Simulation summary

interstitial N2 molecule in a-GaZnO with Ga:Zn = 1:1, averaged over sites adjacent to voids, E_F at the CBM, relative to N2 gas by HSE06 (relaxed in HSE06) (remark: a learned potential made the glass; not checked against measurements; without dispersion) → formation energy in charge state 0 1.21 eV
(111) aluminium antimonide surface (F-43m), slab thickness 21.4 Å, 1×1 cell, relaxed, interplanar spacing at the cleavage plane 2.67 Å, terminations Al and Sb, Sb side, outermost Sb site by r²SCAN (remark: the clean faces are a reconstruction, which may need heat to form; may depend on the slab's thickness) → outward relaxation relative to the bulk-terminated position -0.07 angstrom, lateral displacement relative to the bulk-terminated position 0.00 angstrom, q_Bader -1.38 e, closest Sb-Al contact 2.642 angstrom, on-site magnetic moment m 0.24 μ_B
monolayer ZrSSe on monolayer GaSe, Se-Zr-S from the bottom, in AbbA CaB stacking, atomic planes listed from the bottom, A/B/C for anions, layers strained to share one in-plane unit cell by HSE06 on r2SCAN+rVV10 geometries (remark: not checked against measurements) → valence-band maximum (VBM) energy referenced to the upper vacuum level, at a fraction 0.18 of the path from Γ to K -6.120 eV, VBM weight on layer 1 from the bottom 88 %, VBM weight on layer 2 from the bottom 12 %, M-point conduction-band minimum (CBM) measured from the upper-surface vacuum level -4.949 eV, projected weight of the lowest-energy conduction band state on layer 1 from the bottom 0.00 %, projected weight of the lowest-energy conduction band state on layer 2 from the bottom 100 %
SiH3CH3* scission to SiH2CH3* + H* over Ni-terminated δ-phase Ni2Si (100) (lattice axes b < a < c) carrying 5.7 preadsorbed CO per nm², periodic surface cell of 1.05 square nanometres by r2SCAN+rVV10//rev-vdW-DF2 (remark: not checked against measurements; the layer rearranges into a higher form than its reference, and a lower one may exist) → ΔE of reaction with adsorbates at infinite separation -0.03 eV
InAl3As4 (P-43m), W at the In position (W(In)), ordered alloy by DD-RSH-CAM → highest stable charge state 1 e, lowest value of q among the stable charge states -1 e
Mg in place of one Ti atom 4.2 Å below the Si-terminated C49-TiSi2(021) surface, axes a < c < b by r2SCAN+rVV10 on rescaled rev-vdW-DF2 geometries (remark: the same calculation in rev-vdW-DF2 missed its lab check on pure metals; the real surface would probably be partly covered by its own adatoms) → E_sub (Mg replacing Ti, solid Mg and Ti as references) 3.09 eV, solute segregation energy (zero at the corresponding site 4.5 Å deep, negative where this site is more stable) 0.07 eV
reaction Al(CH3CH(CH2)CH3)(EtCp)* → Al(CH3CH(CH2)CH3)* + (EtCp)* on Al-terminated NiAl(100) by r2SCAN+rVV10//rev-vdW-DF2 (remark: the same calculation in rev-vdW-DF2 missed its lab check; an adsorbate's ring lies on the surface, and has nearly left its metal; no saddle, as the path falls straight to the products; the top lies below the separated reactants or products) → proposed-path barrier height above the adsorbed initial state -0.03 eV
amorphous In-Ga-Zn oxide (In:Ga:Zn = 2:1:3), O atom (bonded to 1 In and 3 Zn; to 1 In and 2 Zn without the defect; 2.76 Å from the defect) at interstitial H (charge -1; as H on metal; nearest metals Zn at 1.6 Å, In at 1.9 Å, In at 3.1 Å, In at 3.3 Å and Zn at 3.5 Å) by r²SCAN (remark: such values missed their lab check; a learned potential made the glass; usually not the lowest form at this charge) → oxygen-17 quadrupolar coupling C_Q -3.18 MHz, asymmetry parameter of the nuclear quadrupole interaction 0.25